Simulation summary

## calcium titanium platinum oxide Ca2TiPtO6 [C2/m]
DFT-PBE results
average electron effective mass: 0.84 mₑ

## TiHfGe2O8 [Immm]
DFT-PBE results
average electron effective mass: 0.45 mₑ

## sodium bismuth sulfide NaBiS2 [R-3m], +1.6% biaxial strain in the (0001) plane
DFT (LDA) results
average electron effective mass: 0.22 mₑ

## calcium zinc oxide CaZnO2 [P-6m2]
DFT-r2SCAN results
average electron effective mass: 0.24 mₑ

## Ag2CO3 [P21/m], -0.8% uniaxial strain along [010]
DFT-PBEsol results
average electron effective mass: 0.81 mₑ

## Ga3Al2As5 [I-4m2]
WC results
average electron effective mass: 0.05 mₑ

## Hf2ZrTiO8 [Cm], at 8 GPa
DFT-PBEsol results
average electron effective mass: 0.92 mₑ

## scandium aluminum nitride ScAl5N6 [C2/m], +2% uniaxial strain along [010]
DFT-PBEsol results
average electron effective mass: 0.48 mₑ

## rutile (TiO2), +1.8% shear strain between [110] and [001]
WC results
remark: doubtful
average electron effective mass: 0.85 mₑ
experimental value: unstrained TiO2 (anatase, I41/amd): electron mass 1 m_e (smallest effective mass, slightly oxygen-deficient)

## cubic K2SnBr6 [Fm-3m], at 2 GPa
DFT-r2SCAN results
average electron effective mass: 0.28 mₑ

## magnesium calcium mercury oxide Mg2CaHgO4 [R3m], at 5 GPa
vdW-DF results
average electron effective mass: 0.41 mₑ

## yttrium scandium indium nitride Y2ScInN4 [I-4m2], +4.5% biaxial strain in the (001) plane
r²SCAN+D3(BJ) results
average electron effective mass: 0.40 mₑ